According to HSE06, a complex of the hydrogen interstitial and a carbon-on-nitrogen substitution (H(i)–C(N)) in zincblende boron nitride (minimum-energy configuration at every charge state) (remark: the pair may not be bound; not checked against measurements) has a formation energy change ΔE_form at the VBM for defect charge -2 and a -1.5% hydrostatic change in cell volume of 274 meV, a formation energy change ΔE_form at the VBM for defect charge -2 and a +1.5% hydrostatic change in cell volume of -274 meV, a formation energy shift for q = -2 at EF = EV under -2% in-plane biaxial strain on (001), energetically preferred orientation of 324 meV, a formation energy shift for q = -2 at EF = EV under +2% in-plane biaxial strain on (001), energetically preferred orientation of -947 meV, a change in defect formation energy at -1% strain under uniaxial stress along [110] for charge state -2, most favorable orientation, Fermi level at the VBM of 18 meV and a change in defect formation energy at +1% strain under uniaxial stress along [110] for charge state -2, most favorable orientation, Fermi level at the VBM of -267 meV. According to HSE06, a cobalt-on-indium substitution (CoIn) in c-indium(III) oxide (minimum-energy configuration at every charge state) (remark: the supercell may bias an open shell's anisotropy; not checked against measurements) has a change in defect formation energy at -1.5% volumetric strain under hydrostatic deformation, charge state 0 of -127 meV, a change in defect formation energy at +1.5% volumetric strain under hydrostatic deformation, charge state 0 of 120 meV, a change in defect formation energy at -2% biaxial strain in the (001) plane, most favorable orientation, charge state 0 of -197 meV, a change in defect formation energy at +2% biaxial strain in the (001) plane, most favorable orientation, charge state 0 of 139 meV, a ΔE_form (-1% strain, uniaxial stress ∥ [110], q = 0, most stable orientation) of -43 meV and a ΔE_form (+1% strain, uniaxial stress ∥ [110], q = 0, most stable orientation) of 17 meV. According to HSE06, a cadmium-on-aluminum substitution (CdAl) in wurtzite aluminum nitride (minimum-energy configuration at every charge state) (remark: not checked against measurements) has a formation energy change ΔE_form at the VBM for defect charge +1 and a -1.5% hydrostatic change in cell volume of 206 meV, a formation energy change ΔE_form at the VBM for defect charge +1 and a +1.5% hydrostatic change in cell volume of -201 meV, a change in defect formation energy at -2% biaxial strain in the (001) plane for charge state +1, with the Fermi level at the VBM of 256 meV, a change in defect formation energy at +2% biaxial strain in the (001) plane for charge state +1, with the Fermi level at the VBM of -276 meV, a change in defect formation energy at -1% strain under uniaxial stress along [100] for charge state +1, most favorable orientation, Fermi level at the VBM of 6 meV and a change in defect formation energy at +1% strain under uniaxial stress along [100] for charge state +1, most favorable orientation, Fermi level at the VBM of -85 meV. According to HSE06, a complex of a nitrogen-on-carbon substitution and a fluorine-on-carbon substitution (NC–FC) in 4H-silicon carbide in #186 (minimum-energy configuration at every charge state) (remark: not checked against measurements) has a formation energy change ΔE_form at the VBM for defect charge -1 and a -1.5% hydrostatic change in cell volume of 128 meV, a formation energy change ΔE_form at the VBM for defect charge -1 and a +1.5% hydrostatic change in cell volume of -134 meV, a change in defect formation energy at +2% biaxial strain in the (001) plane for charge state -1, with the Fermi level at the VBM of -255 meV and a change in defect formation energy at +1% strain under uniaxial stress along [100] for charge state -1, most favorable orientation, Fermi level at the VBM of -87 meV. According to HSE06, a complex of a phosphorus-on-silicon substitution and a phosphorus-on-germanium substitution (PSi–PGe) in zincblende SiGe (chemically ordered alloy, most stable configuration at every charge state) (remark: not checked against measurements) has a change in defect formation energy at -1.5% volumetric strain under hydrostatic deformation, charge state 0 of -15 meV, a change in defect formation energy at +1.5% volumetric strain under hydrostatic deformation, charge state 0 of 12 meV, a change in defect formation energy at -2% biaxial strain in the (001) plane, most favorable orientation, charge state 0 of -71 meV, a change in defect formation energy at +2% biaxial strain in the (001) plane, most favorable orientation, charge state 0 of -16 meV, a ΔE_form (-1% strain, uniaxial stress ∥ [110], q = 0, most stable orientation) of -73 meV and a ΔE_form (+1% strain, uniaxial stress ∥ [110], q = 0, most stable orientation) of -69 meV. At the HSE06 level, a native oxygen interstitial (O(i)) in beta-gallium(III) oxide (minimum-energy configuration at every charge state) (remark: not checked against measurements) shows a formation energy change ΔE_form at the VBM for defect charge -2 and a -1.5% hydrostatic change in cell volume of 167 meV, a formation energy change ΔE_form at the VBM for defect charge -2 and a +1.5% hydrostatic change in cell volume of -165 meV, a strain-induced shift in formation energy for charge state q = -2 with EF at the valence band maximum, uniaxial stress along [100], ε = -1% of -99 meV and a strain-induced shift in formation energy for charge state q = -2 with EF at the valence band maximum, uniaxial stress along [100], ε = +1% of 98 meV. According to HSE06, the oxygen interstitial (O(i)) in beta-silicon nitride (minimum-energy configuration at every charge state) (remark: a doubtful state; not checked against measurements) has a formation energy change ΔE_form at the VBM for defect charge -2 and a -1.5% hydrostatic change in cell volume of 84 meV, a formation energy change ΔE_form at the VBM for defect charge -2 and a +1.5% hydrostatic change in cell volume of -100 meV, a change in defect formation energy at -2% biaxial strain in the (001) plane for charge state -2, with the Fermi level at the VBM of 181 meV, a change in defect formation energy at -1% strain under uniaxial stress along [100] for charge state -2, most favorable orientation, Fermi level at the VBM of -80 meV and a change in defect formation energy at +1% strain under uniaxial stress along [100] for charge state -2, most favorable orientation, Fermi level at the VBM of -149 meV. According to HSE06, a complex of a native nitrogen interstitial and the hydrogen interstitial (N(i)–H(i)) in alpha-gallium(III) nitride (minimum-energy configuration at every charge state) (remark: the pair may not be bound; not checked against measurements) has a formation energy change ΔE_form at the VBM for defect charge +2 and a -1.5% hydrostatic change in cell volume of 299 meV, a formation energy change ΔE_form at the VBM for defect charge +2 and a +1.5% hydrostatic change in cell volume of -292 meV, a change in defect formation energy at +2% biaxial strain in the (001) plane for charge state +2, with the Fermi level at the VBM of -536 meV and a change in defect formation energy at +1% strain under uniaxial stress along [100] for charge state +2, most favorable orientation, Fermi level at the VBM of -123 meV. At the HSE06 level, a complex of the hydrogen interstitial and a germanium monovacancy (H(i)–V(Ge)) in rutile germania (minimum-energy configuration at every charge state) (remark: not checked against measurements) shows a formation energy change ΔE_form at the VBM for defect charge -3 and a -1.5% hydrostatic change in cell volume of 175 meV, a formation energy change ΔE_form at the VBM for defect charge -3 and a +1.5% hydrostatic change in cell volume of -189 meV, a change in defect formation energy at -2% biaxial strain in the (001) plane for charge state -3, with the Fermi level at the VBM of 459 meV, a change in defect formation energy at +2% biaxial strain in the (001) plane for charge state -3, with the Fermi level at the VBM of -495 meV, a change in defect formation energy at -1% strain under uniaxial stress along [100] for charge state -3, most favorable orientation, Fermi level at the VBM of 83 meV and a change in defect formation energy at +1% strain under uniaxial stress along [100] for charge state -3, most favorable orientation, Fermi level at the VBM of -52 meV. According to HSE06, a complex of an oxygen monovacancy and a carbon-on-oxygen substitution (VO–CO) in ferroelectric orthorhombic hafnia (minimum-energy configuration at every charge state) (remark: not checked against measurements) has a formation energy change ΔE_form at the VBM for defect charge -4 and a -1.5% hydrostatic change in cell volume of 232 meV, a formation energy change ΔE_form at the VBM for defect charge -4 and a +1.5% hydrostatic change in cell volume of -223 meV, a change in defect formation energy at -2% biaxial strain in the (001) plane for charge state -4, with the Fermi level at the VBM of 82 meV, a change in defect formation energy at +2% biaxial strain in the (001) plane for charge state -4, with the Fermi level at the VBM of -280 meV, a strain-induced shift in formation energy for charge state q = -4 with EF at the valence band maximum, uniaxial stress along [100], ε = -1% of -107 meV and a strain-induced shift in formation energy for charge state q = -4 with EF at the valence band maximum, uniaxial stress along [100], ε = +1% of 83 meV. At the HSE06 level, a complex of a substitutional gallium impurity and a substitutional carbon impurity (GaSi–CSi) in diamond cubic silicon (minimum-energy configuration at every charge state) shows a formation energy change ΔE_form at the VBM for defect charge -1 and a -1.5% hydrostatic change in cell volume of -203 meV, a formation energy change ΔE_form at the VBM for defect charge -1 and a +1.5% hydrostatic change in cell volume of 193 meV, a formation energy shift for q = -1 at EF = EV under -2% in-plane biaxial strain on (001), energetically preferred orientation of -445 meV, a formation energy shift for q = -1 at EF = EV under +2% in-plane biaxial strain on (001), energetically preferred orientation of 148 meV, a change in defect formation energy at -1% strain under uniaxial stress along [110] for charge state -1, most favorable orientation, Fermi level at the VBM of -158 meV and a change in defect formation energy at +1% strain under uniaxial stress along [110] for charge state -1, most favorable orientation, Fermi level at the VBM of 32 meV. According to PBEsol, an arsenic-on-silicon substitution (AsSi) in B31 nickel monosilicide (remark: not checked against measurements) has a change in defect formation energy at -1.5% volumetric strain under hydrostatic deformation of 59 meV, a change in defect formation energy at +1.5% volumetric strain under hydrostatic deformation of -57 meV, a strain-induced change in formation energy, (001) biaxial strain of -2% of 105 meV, a strain-induced change in formation energy, (001) biaxial strain of +2% of -91 meV, a strain-induced shift in formation energy, uniaxial stress along [100], ε = -1% of 12 meV and a strain-induced shift in formation energy, uniaxial stress along [100], ε = +1% of -12 meV. At the PBEsol level, a substitutional magnesium impurity (MgRh) in fcc rhodium metal (remark: this method missed its lab check) shows a change in defect formation energy at -1.5% volumetric strain under hydrostatic deformation of 45 meV, a change in defect formation energy at +1.5% volumetric strain under hydrostatic deformation of -51 meV, a strain-induced change in formation energy, (111) biaxial strain of -2% of 68 meV, a strain-induced change in formation energy, (111) biaxial strain of +2% of -116 meV, a strain-induced shift in formation energy, uniaxial stress along [100], ε = -1% of 10 meV and a strain-induced shift in formation energy, uniaxial stress along [100], ε = +1% of -15 meV. According to HSE06, Mn on Hf's site in HfZrO4 in Pc (an ordered alloy, in its lowest form at each charge) (remark: the supercell may bias an open shell's anisotropy; not checked against measurements) has a change in defect formation energy at -1.5% volumetric strain under hydrostatic deformation, charge state 0 of -70 meV, a change in defect formation energy at +1.5% volumetric strain under hydrostatic deformation, charge state 0 of 52 meV, an E_form(ε_biax = -2%) − E_form(ε_biax = 0), (001) plane, q = 0 of -178 meV, an E_form(ε_biax = +2%) − E_form(ε_biax = 0), (001) plane, q = 0 of 24 meV, a change in defect formation energy at -1% strain under uniaxial stress along [100], charge state 0 of 12 meV and a change in defect formation energy at +1% strain under uniaxial stress along [100], charge state 0 of -29 meV. At the HSE06 level, an oxygen–magnesium divacancy (VO–VMg) in rocksalt magnesia (minimum-energy configuration at every charge state) (remark: not checked against measurements) shows a formation energy change ΔE_form at the VBM for defect charge -2 and a -1.5% hydrostatic change in cell volume of 95 meV, a formation energy change ΔE_form at the VBM for defect charge -2 and a +1.5% hydrostatic change in cell volume of -104 meV, a formation energy shift for q = -2 at EF = EV under -2% in-plane biaxial strain on (001), energetically preferred orientation of 2 meV, a formation energy shift for q = -2 at EF = EV under +2% in-plane biaxial strain on (001), energetically preferred orientation of -319 meV, a change in defect formation energy at -1% strain under uniaxial stress along [110] for charge state -2, most favorable orientation, Fermi level at the VBM of -32 meV and a change in defect formation energy at +1% strain under uniaxial stress along [110] for charge state -2, most favorable orientation, Fermi level at the VBM of -146 meV. At the PBEsol level, an indium-on-copper substitution (InCu) in theta-copper dialuminide (remark: not checked against measurements) shows a change in defect formation energy at -1.5% volumetric strain under hydrostatic deformation of 180 meV, a change in defect formation energy at +1.5% volumetric strain under hydrostatic deformation of -174 meV, a strain-induced change in formation energy, (001) biaxial strain of -2% of 288 meV, a strain-induced change in formation energy, (001) biaxial strain of +2% of -221 meV, a strain-induced shift in formation energy, uniaxial stress along [100], ε = -1% of 42 meV and a strain-induced shift in formation energy, uniaxial stress along [100], ε = +1% of -35 meV. According to HSE06, an aluminum-vacancy complex (VC–AlC) in diamond (carbon) (minimum-energy configuration at every charge state) has a change in defect formation energy at -1.5% volumetric strain under hydrostatic deformation, charge state 0 of 212 meV, a change in defect formation energy at +1.5% volumetric strain under hydrostatic deformation, charge state 0 of -215 meV, a change in defect formation energy at -2% biaxial strain in the (001) plane, most favorable orientation, charge state 0 of 319 meV, a change in defect formation energy at +2% biaxial strain in the (001) plane, most favorable orientation, charge state 0 of -660 meV, a ΔE_form (-1% strain, uniaxial stress ∥ [110], q = 0, most stable orientation) of 15 meV and a ΔE_form (+1% strain, uniaxial stress ∥ [110], q = 0, most stable orientation) of -273 meV. According to HSE06, a tantalum-on-zirconium substitution (TaZr) in monoclinic zirconium dioxide in #14 (minimum-energy configuration at every charge state) (remark: not checked against measurements) has a formation energy change ΔE_form at the VBM for defect charge +1 and a -1.5% hydrostatic change in cell volume of -81 meV, a formation energy change ΔE_form at the VBM for defect charge +1 and a +1.5% hydrostatic change in cell volume of 64 meV, a change in defect formation energy at -2% biaxial strain in the (001) plane for charge state +1, with the Fermi level at the VBM of -270 meV, a change in defect formation energy at +2% biaxial strain in the (001) plane for charge state +1, with the Fermi level at the VBM of 180 meV, a strain-induced shift in formation energy for charge state q = +1 with EF at the valence band maximum, uniaxial stress along [100], ε = -1% of -57 meV and a strain-induced shift in formation energy for charge state q = +1 with EF at the valence band maximum, uniaxial stress along [100], ε = +1% of 56 meV. At the HSE06 level, a silver-on-aluminum substitution (AgAl) in alpha-aluminum oxide in #167 (minimum-energy configuration at every charge state) (remark: the supercell may bias an open shell's anisotropy; not checked against measurements) shows a formation energy change ΔE_form at the VBM for defect charge -1 and a -1.5% hydrostatic change in cell volume of 286 meV, a formation energy change ΔE_form at the VBM for defect charge -1 and a +1.5% hydrostatic change in cell volume of -280 meV, a change in defect formation energy at -2% biaxial strain in the (001) plane for charge state -1, with the Fermi level at the VBM of 594 meV, a change in defect formation energy at +2% biaxial strain in the (001) plane for charge state -1, with the Fermi level at the VBM of -800 meV, a change in defect formation energy at -1% strain under uniaxial stress along [100] for charge state -1, most favorable orientation, Fermi level at the VBM of 72 meV and a change in defect formation energy at +1% strain under uniaxial stress along [100] for charge state -1, most favorable orientation, Fermi level at the VBM of -174 meV. According to HSE06, interstitial H in hexagonal La2O3 in P-3m1 (in its lowest form at each charge) (remark: not checked against measurements) has a formation energy change ΔE_form at the VBM for defect charge +1 and a -1.5% hydrostatic change in cell volume of 66 meV, a formation energy change ΔE_form at the VBM for defect charge +1 and a +1.5% hydrostatic change in cell volume of -68 meV, a change in defect formation energy at -2% biaxial strain in the (001) plane for charge state +1, with the Fermi level at the VBM of 194 meV, a change in defect formation energy at +2% biaxial strain in the (001) plane for charge state +1, with the Fermi level at the VBM of -100 meV, a change in defect formation energy at -1% strain under uniaxial stress along [100] for charge state +1, most favorable orientation, Fermi level at the VBM of 32 meV and a change in defect formation energy at +1% strain under uniaxial stress along [100] for charge state +1, most favorable orientation, Fermi level at the VBM of -28 meV. At the PBEsol level, Mn on Ir's site in fcc Ir in Fm-3m (remark: this method missed its lab check) shows a change in defect formation energy at -1.5% volumetric strain under hydrostatic deformation of -90 meV, a change in defect formation energy at +1.5% volumetric strain under hydrostatic deformation of 78 meV, a strain-induced shift in formation energy, uniaxial stress along [100], ε = -1% of -28 meV and a strain-induced shift in formation energy, uniaxial stress along [100], ε = +1% of 21 meV. At the HSE06 level, Cr on Si's site in Si2N2O in Cmc21 (in its lowest form at each charge) (remark: the supercell may bias an open shell's anisotropy; not checked against measurements) shows a formation energy change ΔE_form at the VBM for defect charge -1 and a -1.5% hydrostatic change in cell volume of 141 meV, a formation energy change ΔE_form at the VBM for defect charge -1 and a +1.5% hydrostatic change in cell volume of -145 meV, a change in defect formation energy at -2% biaxial strain in the (001) plane for charge state -1, with the Fermi level at the VBM of 332 meV, a change in defect formation energy at +2% biaxial strain in the (001) plane for charge state -1, with the Fermi level at the VBM of -405 meV, a strain-induced shift in formation energy for charge state q = -1 with EF at the valence band maximum, uniaxial stress along [100], ε = -1% of 97 meV and a strain-induced shift in formation energy for charge state q = -1 with EF at the valence band maximum, uniaxial stress along [100], ε = +1% of -111 meV. According to HSE06, a complex of zinc on the gallium site and a tin-on-indium substitution (ZnGa–SnIn) in monoclinic IGZO (InGaZnO4) in #10 (chemically ordered cations, lowest-energy relaxed structure in each charge state) (remark: not checked against measurements) has a change in defect formation energy at -1.5% volumetric strain under hydrostatic deformation, charge state 0 of 24 meV, a change in defect formation energy at +1.5% volumetric strain under hydrostatic deformation, charge state 0 of -28 meV, an E_form(ε_biax = -2%) − E_form(ε_biax = 0), (001) plane, q = 0 of -28 meV, an E_form(ε_biax = +2%) − E_form(ε_biax = 0), (001) plane, q = 0 of 71 meV, a change in defect formation energy at -1% strain under uniaxial stress along [100], charge state 0 of -17 meV and a change in defect formation energy at +1% strain under uniaxial stress along [100], charge state 0 of 19 meV. At the HSE06 level, As on Si's site next to a vacancy of O in α-quartz SiO2 in P3221 (in its lowest form at each charge) (remark: the supercell may bias an open shell's anisotropy; not checked against measurements) shows a change in defect formation energy at -1.5% volumetric strain under hydrostatic deformation, charge state 0 of -6 meV, a change in defect formation energy at +1.5% volumetric strain under hydrostatic deformation, charge state 0 of 5 meV, an E_form(ε_biax = -2%) − E_form(ε_biax = 0), (001) plane, q = 0 of -36 meV, a ΔE_form (-1% strain, uniaxial stress ∥ [100], q = 0, most stable orientation) of -15 meV and a ΔE_form (+1% strain, uniaxial stress ∥ [100], q = 0, most stable orientation) of -1 meV. At the HSE06 level, N on Ge's site in diamond-cubic Ge in Fd-3m (in its lowest form at each charge) shows a change in defect formation energy at -1.5% volumetric strain under hydrostatic deformation, charge state 0 of -163 meV, a change in defect formation energy at +1.5% volumetric strain under hydrostatic deformation, charge state 0 of 153 meV, a change in defect formation energy at -2% biaxial strain in the (001) plane, most favorable orientation, charge state 0 of -313 meV, a change in defect formation energy at +2% biaxial strain in the (001) plane, most favorable orientation, charge state 0 of 241 meV, a ΔE_form (-1% strain, uniaxial stress ∥ [110], q = 0, most stable orientation) of -74 meV and a ΔE_form (+1% strain, uniaxial stress ∥ [110], q = 0, most stable orientation) of 60 meV. According to HSE06, a complex of an oxygen-on-arsenic substitution and an oxygen-on-arsenic substitution (OAs–OAs) in cubic gallium(III) arsenide (minimum-energy configuration at every charge state) has a formation energy change ΔE_form at the VBM for defect charge +2 and a -1.5% hydrostatic change in cell volume of -166 meV, a formation energy change ΔE_form at the VBM for defect charge +2 and a +1.5% hydrostatic change in cell volume of 153 meV, a formation energy shift for q = +2 at EF = EV under -2% in-plane biaxial strain on (001), energetically preferred orientation of -151 meV, a formation energy shift for q = +2 at EF = EV under +2% in-plane biaxial strain on (001), energetically preferred orientation of 450 meV, a change in defect formation energy at -1% strain under uniaxial stress along [110] for charge state +2, most favorable orientation, Fermi level at the VBM of -23 meV and a change in defect formation energy at +1% strain under uniaxial stress along [110] for charge state +2, most favorable orientation, Fermi level at the VBM of 28 meV.